First-principles data

AuCa2P2Pt (P-6m2, #187) by PBEsol+SOC => N(E) within ~0.2 eV of E_F 0.295 states/eV per atom
Cu3Mg4Zn (P4/mmm, #123) by MS0 => N(E) within ~0.2 eV of E_F 0.261 states/eV per atom
CaRu2P2 (I4/mmm) by PBEsol+SOC => N(E) within ~0.2 eV of E_F 0.280 states/eV per atom
Ag3TeO4F (P-43m) by DFT (PBEsol) => N(E) within ~0.2 eV of E_F 0.310 states/eV per atom, elastic modulus C11 73.78 GPa, elastic modulus C12 72.46 GPa, elastic modulus C44 -4.13 GPa
Al4Cu2IrPt (P3m1, #156) by hybrid DFT (HSE06) => N(E) within ~0.2 eV of E_F 0.233 states/eV per atom
BGaHfTi2 (P4/mmm, #123) by r2SCAN+SOC => N(E) within ~0.2 eV of E_F 0.577 states/eV per atom
BGaMo2 (P6_3/mmc, #194) by r2SCAN+SOC => N(E) within ~0.2 eV of E_F 0.466 states/eV per atom
Al2BIr2La (P4/mmm, #123) by DFT (r2SCAN) => N(E) within ~0.2 eV of E_F 0.625 states/eV per atom, ħω_p (directional average) 3.570 eV, in-plane Drude plasma frequency 3.687 eV, Drude plasma energy ħω_p along the c axis 3.323 eV, ρ_0λ averaged over transport directions 17.82 10⁻¹⁶ Ω m², basal-plane ρλ 16.50 10⁻¹⁶ Ω m²
HfLu3Pd4 (Cm, #8), +1.6% axial strain in the [001] direction by WC => N(E) within ~0.2 eV of E_F 0.585 states/eV per atom
Pd2AuAl3 (P4/mmm) by vdW-DF-C09 => N(E) within ~0.2 eV of E_F 0.256 states/eV per atom
AgIn4LaMg (P4/mmm, #123) by DFT-LDA => N(E) within ~0.2 eV of E_F 0.420 states/eV per atom
Pt2SrZn3 (P6/mmm, #191) by mBEEF => N(E) within ~0.2 eV of E_F 0.325 states/eV per atom
C4Cr2MoSi (P3m1, #156) by hybrid DFT (HSE06) => N(E) within ~0.2 eV of E_F 0.235 states/eV per atom, spin polarization near E_F 11.99 %, largest atomic spin magnetic moment 2.433 μ_B
CuRhScZr (F-43m, #216) by DFT-LDA => N(E) within ~0.2 eV of E_F 0.739 states/eV per atom, ⟨v_F⟩ 3.951 10⁵ m/s
CHfSiZr (Pmn2_1, #31) by hybrid DFT (HSE06) => N(E) within ~0.2 eV of E_F 0.352 states/eV per atom
CuHfPdSi2 (I-4m2, #119) by hybrid DFT (HSE06) => N(E) within ~0.2 eV of E_F 0.200 states/eV per atom
Ag4Mg3Sc (P4/mmm, #123) by r2SCAN+D3(BJ)-ATM => N(E) within ~0.2 eV of E_F 0.433 states/eV per atom
LaTiAu2Ga (I-4m2) by DFT (r2SCAN) => N(E) within ~0.2 eV of E_F 0.774 states/eV per atom, ħω_p (directional average) 2.531 eV, in-plane Drude plasma frequency 2.837 eV, Drude plasma energy ħω_p along the c axis 1.767 eV, ρ_0λ averaged over transport directions 19.51 10⁻¹⁶ Ω m², basal-plane ρλ 15.72 10⁻¹⁶ Ω m²
MgPt2In (I4/mmm) by HISS+SOC => N(E) within ~0.2 eV of E_F 0.177 states/eV per atom, ⟨v_F⟩ 13.06 10⁵ m/s
CuPt7 (Fm-3m, #225) by N12 (remark: doubtful) => N(E) within ~0.2 eV of E_F 1.311 states/eV per atom
AgAl6Cu (P4/mmm, #123) by OFR2 => N(E) within ~0.2 eV of E_F 0.357 states/eV per atom
Ti2CSi (P63/mmc), +1.5% biaxial strain in the (0001) plane by HISS (remark: doubtful) => N(E) within ~0.2 eV of E_F 0.275 states/eV per atom
AgCu2Sn4 (R-3m, #166) by DFT (PBEsol) (remark: doubtful) => N(E) within ~0.2 eV of E_F 0.414 states/eV per atom
anti-rutile NTi2, biaxial ε_∥ = -2%, (110) plane by DFT-LDA => N(E) within ~0.2 eV of E_F 0.466 states/eV per atom, strain energy per atom 17.12 meV per atom, direction-averaged in-plane stress σ_ip (positive for tension) -11.84 GPa